Relaxed structures from a DFT study of interstitial H near the interface of SiO2 on the polar faces of GaN

They can include metastable forms and reference structures, such as a clean host or a free molecule. Learned potentials proposed many of the starting structures, and made any amorphous part.

A periodic cell (Ga79H7N75O73Si33, charge +1), relaxed in r2SCAN:
267
Lattice="11.4786 0 0 -0.4415 11.4701 0 0.483 -0.349 25.1699" pbc="T T T"
N 2.292 8.85 0.431
N 8.446 7.215 0.514
N 4.584 11.121 0.605
N 9.372 4.191 0.695
N 6.242 4.887 0.743
N 3.216 5.736 0.714
N 0.11 6.485 0.72
N 5.401 8.019 0.686
N 1.877 0.464 0.843
N 1.001 3.473 0.848
N 10.7 9.57 0.822
N 7.711 10.361 0.837
N 10.304 1.195 0.905
N 7.189 1.932 0.895
N 4.103 2.728 0.967
Ga 4.061 9.355 1.221
Ga 8.006 5.439 1.272
Ga 1.875 7.065 1.27
Ga 10.247 7.743 1.259
Ga 7.185 8.559 1.335
Ga 1.02 10.093 1.319
Ga 6.749 0.121 1.39
Ga 3.707 0.889 1.353
Ga 8.968 2.439 1.438
Ga 2.754 4 1.439
Ga 11.114 4.742 1.367
Ga 4.99 6.208 1.373
Ga 0.555 1.708 1.502
Ga 5.872 3.192 1.528
Ga 9.445 10.895 1.495
N 1.892 7.05 3.25
N 10.244 7.78 3.245
N 4.084 9.322 3.219
N 6.746 0.125 3.347
N 3.671 0.894 3.331
N 11.139 4.727 3.322
N 8.053 5.5 3.258
N 4.981 6.26 3.313
N 7.182 8.541 3.282
N 1.014 10.073 3.279
N 0.576 1.681 3.421
N 8.945 2.442 3.389
N 5.862 3.195 3.44
N 2.759 3.981 3.37
N 9.41 10.849 3.417
Ga 3.21 5.774 3.948
Ga 0.113 6.526 3.905
Ga 8.501 7.265 3.938
Ga 5.406 8.053 3.924
Ga 2.342 8.819 3.93
Ga 10.735 9.544 3.948
Ga 1.905 0.38 3.965
Ga 10.281 1.174 4.026
Ga 7.185 1.904 4.012
Ga 4.077 2.683 4.002
Ga 0.993 3.478 3.999
Ga 9.368 4.244 3.966
Ga 6.31 5.001 3.983
Ga 7.629 10.32 3.975
Ga 4.537 11.083 3.961
N 1.892 0.381 5.92
N 7.173 1.915 5.949
N 0.994 3.462 5.932
N 9.368 4.245 5.918
N 6.303 5.002 5.931
N 3.227 5.763 5.895
N 0.124 6.522 5.879
N 8.503 7.276 5.903
N 5.423 8.05 5.898
N 2.348 8.827 5.893
N 10.744 9.557 5.902
N 7.633 10.322 5.93
N 4.543 11.089 5.926
N 10.283 1.163 5.973
N 4.076 2.693 5.953
Ga 8.938 2.452 6.541
Ga 11.145 4.732 6.532
Ga 1.905 7.037 6.503
Ga 10.268 7.79 6.537
Ga 9.412 10.819 6.547
Ga 6.754 0.127 6.569
Ga 3.65 0.892 6.554
Ga 0.592 1.671 6.564
Ga 5.857 3.215 6.556
Ga 2.75 3.994 6.553
Ga 8.052 5.509 6.593
Ga 4.982 6.271 6.572
Ga 7.186 8.546 6.57
Ga 4.11 9.309 6.572
Ga 1.014 10.079 6.57
N 1.932 7.041 8.434
N 6.768 0.132 8.53
N 3.645 0.897 8.509
N 0.608 1.663 8.526
N 8.925 2.45 8.472
N 5.848 3.223 8.507
N 2.723 4.007 8.496
N 11.141 4.712 8.48
N 4.993 6.268 8.54
N 10.264 7.794 8.496
N 7.201 8.552 8.541
N 9.434 10.809 8.501
N 8.037 5.505 8.562
N 4.129 9.309 8.551
N 1.019 10.086 8.551
Ga 10.269 1.169 9.02
Ga 0.163 6.517 8.998
Ga 7.168 1.942 9.131
Ga 4.053 2.724 9.061
Ga 9.374 4.216 9.136
Ga 2.336 8.79 9.142
Ga 4.548 11.126 9.121
Ga 1.91 0.389 9.218
Ga 0.982 3.458 9.174
Ga 6.27 4.979 9.237
Ga 3.218 5.768 9.175
Ga 8.513 7.279 9.2
Ga 5.464 8.022 9.205
Ga 10.75 9.543 9.2
Ga 7.676 10.335 9.171
N 10.239 1.181 10.905
N 3.993 2.755 10.95
N 0.231 6.519 10.869
N 7.133 1.949 11.084
N 9.36 4.202 11.083
N 3.233 5.761 11.103
N 2.376 8.795 11.096
N 7.744 10.36 11.126
N 4.538 11.146 11.11
N 0.913 3.43 11.201
N 8.517 7.265 11.191
N 5.494 8.047 11.236
N 10.798 9.488 11.243
N 1.931 0.399 11.29
N 6.228 4.951 11.258
Ga 4.133 9.334 11.475
Ga 11.117 4.835 11.594
Ga 10.359 7.606 11.641
Ga 6.801 0.154 11.696
Ga 3.749 1.04 11.722
Ga 0.449 1.58 11.674
Ga 8.926 2.408 11.674
Ga 5.728 3.115 11.718
Ga 9.542 10.901 11.686
Ga 2.727 3.996 11.792
Ga 8.025 5.445 11.78
Ga 1.902 6.995 11.787
Ga 4.923 6.261 11.945
Ga 7.277 8.616 11.897
Ga 1.099 10.027 11.921
O 10.678 6.003 13.074
O 10.923 0.28 13.21
O 4.907 2.059 13.212
H 2.726 3.934 13.318
H 1.7 6.929 13.298
O 6.638 -0.165 13.442
O 8.94 2.001 13.449
O 8.193 5.338 13.588
O 7.417 8.938 13.704
O 1.457 9.752 13.677
O 4.834 6.345 13.782
Si 9.636 5.571 14.236
Si 9.81 0.919 14.264
Si 7.059 10.362 14.408
Si 4.976 2.425 14.809
O 8.465 11.139 14.807
O 6.079 3.643 14.903
O 3.224 8.093 14.889
Si 2.383 9.475 14.946
O 10.124 4.276 15.044
O 3.498 10.664 15.01
Si 3.956 6.667 15.092
O 3.533 2.927 15.339
O 2.824 5.504 15.321
O 9.652 6.865 15.255
O 10.589 1.678 15.472
O 5.441 1.2 15.748
O 0.994 3.51 15.686
O 6.077 10.223 15.709
Si 10.913 3.194 15.942
Si 2.509 4.034 15.92
Si 4.726 11.084 15.988
O 7.45 5.812 16.126
Si 6.806 4.274 16.195
Si 8.493 7.02 16.328
O 1.512 9.439 16.309
O 4.829 6.764 16.511
O 7.928 3.245 16.72
O 8.167 8.559 16.651
O 10.477 9.894 16.859
O 5.68 4.439 17.351
O 10.386 3.332 17.496
O 2.655 4.131 17.507
Si 0.468 9.55 17.5
Si 8.986 9.727 17.474
O 4.251 10.806 17.507
O 8.087 11.042 17.692
Si 5.277 5.938 17.842
O 9.187 6.575 17.872
Si 8.858 3.18 18.051
H 9.963 7.111 18.157
O 0.35 8.092 18.29
O 0.944 10.711 18.533
O 6.636 6.48 18.651
O 8.584 1.853 18.904
Si 2.768 4.871 18.917
O 4.089 5.832 18.921
Si 4.87 -0.154 19.031
Si 7.993 0.351 19.035
O 8.408 4.422 19.024
O 9.303 9.189 18.983
Si 8.099 5.985 19.117
O 6.408 0.323 19.175
O 1.477 5.817 19.183
O 3.977 1.181 19.255
Si 0.984 7.298 19.59
Si 1.197 -0.141 20.037
O 2.904 3.671 19.962
O 4.023 10.075 20.015
O 1.624 1.409 20.218
O 2.232 8.126 20.151
Si 3.11 2.104 20.278
Si 9.421 10.104 20.345
O 8.626 6.661 20.448
O 8.133 11.068 20.352
O 10.681 11.102 20.401
O 11.23 7.093 20.646
Si 2.86 9.408 20.939
O 1.673 10.502 21.071
Si 9.8 7.371 21.345
O 9.526 8.957 21.46
O 3.931 2.171 21.66
O 5.326 0.025 22.334
O 3.223 8.893 22.434
Si 4.816 1.469 22.803
O 9.653 6.748 22.835
O 5.714 8.96 23.401
O 4.922 4.476 23.493
O 11.051 4.598 23.526
O 1.113 7.638 23.494
O 6.039 2.234 23.551
O 9.779 2.23 23.606
O 8.356 4.412 23.618
O 2.326 5.034 23.552
O 6.966 6.569 23.648
O 1.113 1.174 23.713
O 7.779 -0.248 23.789
O 4.264 6.91 23.798
O 8.323 8.641 23.805
Si 2.288 8.686 23.774
Ga 5.591 10.7 23.787
O 9.903 10.656 23.809
Ga 0.765 5.887 23.939
O 1.661 10.193 23.857
O 3.688 1.043 23.952
Si 9.786 3.768 24.041
Ga 6.599 3.996 23.97
Si 8.513 7.057 23.957
Ga 10.85 0.895 24.106
Si 3.774 5.377 24.089
Si 5.723 7.561 24.088
Si 8.438 10.174 24.239
Si 2.306 0.274 24.255
H 7.644 1.549 25.039
H 1.496 3.07 24.994
H 11.127 9.341 24.975
H 4.661 2.401 25.121

A periodic cell (Ga79H7N75O73Si33, charge +1), relaxed in r2SCAN:
267
Lattice="11.4786 0 0 -0.4415 11.4701 0 0.483 -0.349 25.1699" pbc="T T T"
N 2.299 8.864 0.44
N 8.46 7.221 0.522
N 4.599 11.129 0.601
N 9.383 4.2 0.707
N 6.252 4.9 0.747
N 3.225 5.752 0.722
N 0.117 6.495 0.726
N 5.414 8.031 0.689
N 10.713 9.582 0.832
N 7.727 10.368 0.842
N 1.893 0.478 0.854
N 10.319 1.204 0.911
N 7.201 1.943 0.895
N 1.014 3.489 0.855
N 4.115 2.743 0.967
Ga 4.074 9.366 1.214
Ga 3.727 0.902 1.344
Ga 8.017 5.449 1.273
Ga 1.881 7.078 1.267
Ga 10.257 7.754 1.259
Ga 7.2 8.566 1.331
Ga 1.031 10.108 1.326
Ga 6.764 0.13 1.378
Ga 8.98 2.448 1.436
Ga 2.767 4.016 1.441
Ga 11.124 4.755 1.369
Ga 5.001 6.221 1.372
Ga 0.568 1.724 1.501
Ga 5.886 3.205 1.524
Ga 9.458 10.906 1.497
N 4.098 9.339 3.22
N 6.761 0.144 3.343
N 3.689 0.914 3.329
N 11.153 4.747 3.33
N 8.067 5.519 3.265
N 4.994 6.278 3.316
N 1.903 7.069 3.251
N 10.257 7.799 3.252
N 7.197 8.558 3.286
N 1.028 10.092 3.289
N 0.592 1.704 3.423
N 8.959 2.461 3.391
N 5.88 3.214 3.439
N 2.775 4.002 3.377
N 9.425 10.868 3.423
Ga 3.223 5.799 3.947
Ga 0.127 6.548 3.904
Ga 8.515 7.284 3.941
Ga 5.42 8.072 3.92
Ga 2.358 8.835 3.928
Ga 10.748 9.563 3.95
Ga 1.923 0.404 3.956
Ga 10.297 1.196 4.018
Ga 7.201 1.922 4.008
Ga 4.097 2.703 3.994
Ga 1.008 3.499 4
Ga 9.382 4.262 3.966
Ga 6.323 5.02 3.98
Ga 7.641 10.339 3.967
Ga 4.553 11.101 3.953
N 1.913 0.411 5.914
N 7.193 1.94 5.95
N 4.101 2.72 5.948
N 1.012 3.491 5.94
N 9.384 4.268 5.924
N 6.317 5.028 5.934
N 3.241 5.798 5.9
N 0.138 6.553 5.884
N 8.519 7.302 5.914
N 5.438 8.074 5.897
N 2.365 8.845 5.896
N 10.757 9.583 5.913
N 7.645 10.349 5.926
N 4.561 11.111 5.924
N 10.301 1.194 5.968
Ga 3.672 0.922 6.539
Ga 8.956 2.475 6.543
Ga 2.778 4.024 6.536
Ga 11.159 4.767 6.527
Ga 1.913 7.061 6.518
Ga 10.285 7.814 6.543
Ga 1.04 10.107 6.548
Ga 9.42 10.856 6.532
Ga 6.769 0.155 6.566
Ga 0.607 1.695 6.556
Ga 5.88 3.241 6.556
Ga 8.066 5.53 6.59
Ga 4.999 6.298 6.572
Ga 7.196 8.575 6.562
Ga 4.126 9.333 6.569
N 6.784 0.167 8.528
N 3.675 0.936 8.496
N 0.628 1.692 8.529
N 8.947 2.475 8.481
N 5.881 3.253 8.512
N 2.767 4.046 8.475
N 11.159 4.759 8.479
N 5.012 6.299 8.546
N 1.927 7.066 8.464
N 10.279 7.832 8.523
N 7.204 8.587 8.537
N 1.054 10.123 8.524
N 9.436 10.863 8.486
N 8.055 5.527 8.566
N 4.141 9.336 8.551
Ga 10.287 1.205 9.038
Ga 0.169 6.542 9.05
Ga 7.192 1.969 9.148
Ga 4.084 2.759 9.055
Ga 1.024 3.511 9.113
Ga 9.399 4.239 9.138
Ga 2.351 8.822 9.148
Ga 10.772 9.626 9.133
Ga 4.566 11.156 9.115
Ga 1.953 0.416 9.186
Ga 6.286 5.009 9.246
Ga 3.238 5.803 9.18
Ga 8.501 7.308 9.168
Ga 5.471 8.054 9.214
Ga 7.684 10.369 9.168
N 10.295 1.22 10.948
N 4.034 2.797 10.941
N 0.175 6.559 10.973
N 7.169 1.971 11.112
N 0.984 3.5 11.098
N 9.396 4.214 11.075
N 3.237 5.812 11.106
N 2.378 8.83 11.103
N 10.825 9.604 11.141
N 7.75 10.392 11.115
N 4.55 11.179 11.089
N 8.512 7.308 11.189
N 1.977 0.436 11.29
N 6.258 4.991 11.28
N 5.494 8.078 11.25
Ga 10.325 7.802 11.399
Ga 0.554 1.688 11.484
Ga 4.138 9.376 11.483
Ga 11.154 4.811 11.635
Ga 6.806 0.172 11.711
Ga 3.793 1.085 11.74
Ga 8.963 2.429 11.723
Ga 5.76 3.145 11.726
Ga 9.529 10.935 11.713
Ga 2.764 4.039 11.776
Ga 8.074 5.467 11.759
Ga 1.904 7.038 11.827
Ga 7.265 8.662 11.91
Ga 1.101 10.074 11.92
Ga 4.927 6.292 11.974
O 4.89 2.023 13.196
O 10.732 -0.011 13.323
H 2.718 3.938 13.296
H 1.725 6.937 13.332
O 11.06 5.347 13.392
O 6.116 11.226 13.427
O 8.999 1.986 13.489
O 8.366 5.25 13.54
O 7.445 8.95 13.71
O 1.379 9.645 13.659
O 4.787 6.315 13.807
Si 9.749 0.817 14.333
Si 9.761 5.199 14.279
Si 6.978 10.33 14.447
Si 4.933 2.364 14.808
O 6.096 3.521 14.909
O 3.169 8.037 14.947
Si 2.322 9.42 14.937
O 3.422 10.621 14.948
O 8.275 11.19 14.955
Si 3.915 6.611 15.139
O 3.475 2.884 15.281
O 2.769 5.447 15.346
O 9.704 6.679 15.282
H 10.466 7.276 15.323
O 9.912 4.096 15.4
O 10.618 1.53 15.511
O 5.357 1.123 15.741
O 5.951 10.121 15.701
O 0.919 3.458 15.789
Si 2.461 3.967 15.941
O 7.465 5.664 15.986
Si 4.621 11.012 15.98
Si 10.876 3.007 16.12
Si 6.809 4.147 16.221
O 1.451 9.444 16.288
O 4.801 6.685 16.544
Si 8.488 6.793 16.509
O 8.199 8.371 16.636
O 7.875 3.112 16.839
O 10.442 9.744 16.852
O 5.645 4.355 17.322
O 2.702 4.017 17.514
Si 0.45 9.525 17.525
Si 8.97 9.542 17.512
O 4.103 10.743 17.484
O 10.355 3.042 17.671
O 8.028 10.834 17.726
Si 5.275 5.841 17.869
O 9.157 6.317 17.885
Si 8.795 3.014 18.184
O 0.486 8.112 18.337
O 0.855 10.758 18.505
O 6.651 6.336 18.648
Si 2.75 4.784 18.917
O 4.086 5.72 18.948
Si 4.771 -0.246 19.017
O 8.484 1.658 18.978
O 9.328 9.062 19.017
O 6.328 0.137 19.146
Si 7.915 0.153 19.058
O 1.454 5.733 19.11
Si 8.159 5.846 19.106
O 8.368 4.242 19.169
O 3.931 1.119 19.267
Si 0.985 7.203 19.594
O 2.814 3.587 19.975
O 3.907 10 20.006
Si 1.116 -0.217 20.055
O 1.615 1.296 20.336
Si 3.077 2.035 20.308
O 2.27 7.916 20.257
Si 9.387 9.992 20.363
O 8.036 10.869 20.384
O 10.589 11.07 20.402
O 8.611 6.542 20.476
O 11.242 6.987 20.656
Si 2.79 9.287 20.947
O 1.523 10.293 21.031
Si 9.798 7.268 21.32
O 9.553 8.86 21.481
O 3.945 2.158 21.66
O 5.349 0.026 22.325
O 3.215 8.902 22.468
Si 4.837 1.466 22.801
O 9.669 6.704 22.851
O 5.737 8.958 23.396
O 4.92 4.463 23.512
O 11.079 4.572 23.546
O 1.094 7.656 23.527
O 6.054 2.235 23.555
O 9.777 2.223 23.628
O 8.367 4.406 23.634
O 2.331 5.055 23.562
O 1.13 1.199 23.733
O 6.982 6.564 23.661
O 7.797 -0.249 23.799
O 4.287 6.91 23.803
O 8.344 8.636 23.816
Si 2.272 8.702 23.793
Ga 5.611 10.697 23.772
O 9.924 10.656 23.817
Ga 0.76 5.897 23.935
O 1.646 10.21 23.873
O 3.71 1.033 23.956
Ga 6.608 4 23.964
Si 8.535 7.051 23.954
Ga 10.865 0.896 24.106
Si 9.796 3.765 24.05
Si 3.781 5.386 24.093
Si 5.742 7.562 24.087
Si 8.458 10.171 24.239
Si 2.318 0.287 24.264
H 7.66 1.563 25.038
H 1.505 3.09 25
H 11.142 9.352 24.985
H 4.673 2.423 25.121

A periodic cell (Ga79H7N75O73Si33, net moment 1 μB), relaxed in r2SCAN:
267
Lattice="11.4786 0 0 -0.4415 11.4701 0 0.483 -0.349 25.1699" pbc="T T T"
N 2.295 8.86 0.436
N 8.452 7.212 0.511
N 4.586 11.124 0.604
N 9.373 4.192 0.7
N 6.242 4.891 0.746
N 3.215 5.744 0.717
N 0.11 6.491 0.716
N 5.403 8.021 0.688
N 1.881 0.472 0.846
N 1.002 3.478 0.849
N 10.702 9.573 0.826
N 7.713 10.364 0.844
N 10.306 1.198 0.907
N 7.189 1.935 0.898
N 4.102 2.732 0.966
Ga 4.065 9.357 1.219
Ga 8.007 5.442 1.269
Ga 1.872 7.073 1.266
Ga 10.246 7.745 1.256
Ga 7.191 8.558 1.327
Ga 1.021 10.1 1.319
Ga 6.75 0.122 1.387
Ga 3.71 0.892 1.352
Ga 8.969 2.441 1.438
Ga 2.755 4.006 1.437
Ga 11.114 4.749 1.362
Ga 4.99 6.212 1.373
Ga 0.556 1.713 1.501
Ga 5.872 3.195 1.526
Ga 9.447 10.898 1.496
N 1.889 7.053 3.249
N 10.242 7.782 3.245
N 4.083 9.324 3.22
N 6.743 0.127 3.346
N 3.67 0.897 3.332
N 11.138 4.73 3.32
N 8.051 5.502 3.258
N 4.978 6.262 3.314
N 7.181 8.543 3.28
N 1.013 10.077 3.281
N 0.575 1.684 3.421
N 8.943 2.444 3.39
N 5.86 3.197 3.439
N 2.758 3.984 3.37
N 9.409 10.852 3.418
Ga 3.207 5.777 3.949
Ga 0.111 6.529 3.905
Ga 8.498 7.267 3.938
Ga 5.405 8.056 3.923
Ga 2.34 8.822 3.931
Ga 10.734 9.546 3.948
Ga 1.904 0.383 3.967
Ga 10.28 1.176 4.027
Ga 7.182 1.906 4.011
Ga 4.075 2.686 4.003
Ga 0.991 3.481 3.999
Ga 9.367 4.246 3.965
Ga 6.307 5.003 3.982
Ga 7.627 10.321 3.973
Ga 4.535 11.086 3.961
N 1.888 0.382 5.921
N 7.167 1.916 5.948
N 0.99 3.464 5.93
N 9.364 4.246 5.916
N 6.297 5.004 5.929
N 3.222 5.764 5.896
N 0.12 6.524 5.878
N 8.498 7.278 5.902
N 5.418 8.052 5.896
N 2.343 8.83 5.894
N 10.741 9.558 5.902
N 7.628 10.324 5.928
N 4.538 11.091 5.926
N 10.279 1.164 5.973
N 4.07 2.694 5.954
Ga 8.932 2.453 6.541
Ga 11.141 4.733 6.533
Ga 1.9 7.039 6.506
Ga 10.264 7.792 6.539
Ga 9.408 10.82 6.548
Ga 6.748 0.129 6.571
Ga 3.645 0.893 6.559
Ga 0.588 1.673 6.569
Ga 5.851 3.217 6.558
Ga 2.744 3.996 6.558
Ga 8.047 5.51 6.593
Ga 4.977 6.273 6.573
Ga 7.181 8.547 6.572
Ga 4.105 9.312 6.574
Ga 1.009 10.081 6.577
N 1.925 7.042 8.434
N 6.759 0.133 8.529
N 3.638 0.897 8.511
N 0.602 1.664 8.526
N 8.916 2.449 8.468
N 5.839 3.224 8.505
N 2.714 4.007 8.5
N 11.136 4.711 8.477
N 4.984 6.269 8.538
N 10.258 7.794 8.493
N 7.193 8.553 8.538
N 4.122 9.311 8.549
N 9.429 10.807 8.499
N 8.028 5.505 8.558
N 1.011 10.088 8.556
Ga 10.263 1.169 9.02
Ga 0.155 6.517 9.003
Ga 7.159 1.944 9.135
Ga 4.045 2.724 9.067
Ga 9.368 4.216 9.132
Ga 2.33 8.791 9.147
Ga 4.54 11.127 9.13
Ga 1.903 0.392 9.232
Ga 0.972 3.456 9.189
Ga 6.259 4.98 9.241
Ga 3.209 5.769 9.181
Ga 8.507 7.28 9.201
Ga 5.455 8.024 9.209
Ga 10.742 9.539 9.211
Ga 7.669 10.336 9.172
N 10.229 1.18 10.898
N 0.222 6.518 10.868
N 3.983 2.755 10.952
N 7.121 1.951 11.085
N 9.353 4.201 11.071
N 3.223 5.761 11.106
N 2.369 8.794 11.097
N 7.737 10.362 11.12
N 4.531 11.146 11.114
N 0.897 3.426 11.214
N 8.505 7.264 11.18
N 5.482 8.048 11.23
N 1.925 0.402 11.291
N 6.212 4.951 11.253
N 10.787 9.482 11.254
Ga 4.124 9.336 11.488
Ga 11.102 4.839 11.606
Ga 6.796 0.155 11.706
Ga 3.744 1.043 11.745
Ga 0.43 1.569 11.711
Ga 8.917 2.412 11.671
Ga 5.716 3.115 11.729
Ga 10.346 7.59 11.674
Ga 9.534 10.903 11.684
Ga 2.715 3.994 11.797
Ga 8.012 5.443 11.77
Ga 1.89 6.994 11.792
Ga 7.268 8.613 11.892
Ga 1.092 10.029 11.924
Ga 4.912 6.264 11.959
O 10.626 6.038 13.056
O 10.959 0.325 13.191
O 4.881 2.037 13.21
H 2.732 3.929 13.322
H 1.674 6.927 13.3
O 6.645 -0.168 13.448
O 8.934 1.988 13.435
O 8.176 5.292 13.56
O 7.408 8.933 13.686
O 1.468 9.766 13.671
O 4.815 6.38 13.784
Si 9.597 5.576 14.242
Si 9.821 0.927 14.258
Si 7.075 10.352 14.407
Si 4.962 2.416 14.814
O 8.499 11.117 14.753
O 6.059 3.632 14.873
O 3.166 8.072 14.909
Si 2.388 9.49 14.95
O 10.137 4.251 14.968
O 3.549 10.639 14.965
Si 3.944 6.669 15.116
O 3.513 2.897 15.343
O 2.842 5.47 15.307
O 9.607 6.838 15.259
O 10.578 1.68 15.472
O 5.442 1.192 15.745
O 0.985 3.491 15.667
O 6.105 10.23 15.715
Si 10.896 3.206 15.934
Si 2.495 4.015 15.926
O 7.369 5.838 16.03
Si 4.742 11.074 15.981
Si 6.779 4.309 16.162
O 1.539 9.558 16.311
H 0.494 6.28 16.415
Si 8.514 6.948 16.433
O 4.795 6.784 16.533
O 7.909 3.292 16.702
O 8.183 8.526 16.656
O 10.501 9.872 16.86
O 5.624 4.437 17.3
O 10.358 3.353 17.474
O 2.613 4.115 17.513
Si 0.495 9.597 17.516
Si 9.019 9.651 17.489
O 4.236 10.799 17.492
O 8.109 10.977 17.68
Si 5.274 5.932 17.851
O 9.12 6.473 17.857
Si 8.826 3.204 18.046
O 0.522 8.181 18.325
O 0.914 10.806 18.53
O 6.606 6.429 18.682
O 8.579 1.821 18.827
Si 2.746 4.868 18.917
O 4.063 5.82 18.91
Si 4.878 -0.178 19.022
Si 8.011 0.32 18.992
O 9.369 9.194 19.011
O 6.42 0.281 19.145
O 8.362 4.365 19.088
Si 8.142 5.974 19.055
O 1.46 5.805 19.21
O 3.986 1.156 19.276
Si 0.996 7.303 19.607
O 2.908 3.658 19.956
O 4.032 10.048 20.009
Si 1.196 -0.135 20.063
O 1.643 1.405 20.288
Si 3.126 2.099 20.286
O 2.278 8.044 20.252
O 8.148 11.081 20.338
Si 9.43 10.104 20.36
O 8.606 6.626 20.451
O 10.696 11.099 20.482
O 11.238 7.136 20.662
Si 2.876 9.38 20.945
O 1.684 10.467 21.055
Si 9.772 7.366 21.3
O 9.48 8.952 21.479
O 3.962 2.191 21.664
O 5.347 0.035 22.331
O 3.25 8.94 22.473
Si 4.832 1.475 22.802
O 9.659 6.752 22.822
O 5.733 8.959 23.405
O 4.917 4.469 23.506
O 11.06 4.591 23.54
O 1.124 7.648 23.503
O 6.047 2.236 23.571
O 9.774 2.229 23.616
O 8.361 4.415 23.631
O 2.324 5.042 23.559
O 1.116 1.192 23.727
O 6.971 6.562 23.654
O 7.785 -0.246 23.801
O 4.274 6.91 23.799
O 8.32 8.636 23.83
Si 2.288 8.705 23.778
Ga 5.598 10.699 23.779
O 9.91 10.653 23.823
O 3.695 1.035 23.946
Ga 0.759 5.9 23.924
Si 8.526 7.05 23.94
O 1.634 10.202 23.872
Si 9.788 3.769 24.045
Ga 6.601 4.004 23.966
Ga 10.852 0.894 24.102
Si 3.773 5.383 24.089
Si 5.733 7.559 24.086
Si 8.443 10.171 24.242
Si 2.307 0.281 24.255
H 7.643 1.553 25.041
H 1.495 3.076 24.995
H 11.13 9.345 24.979
H 4.664 2.407 25.121
